Simulation summary

Calculations on NaCd2InTe4 (space group I-42m) with r2SCAN+rVV10 yield an electrons per atom (filled shells, Cd 4d) of 10, a band centre from the valence band top (filled shells, Cd 4d) of -8.16 eV, an electrons per atom (filled shells, In 5s) of 1.1, a band centre from the valence band top (filled shells, In 5s) of -5.83 eV, an electrons per atom (filled shells, In 5p) of 1.7 and an electrons per atom (filled shells, Te 5s) of 1.8.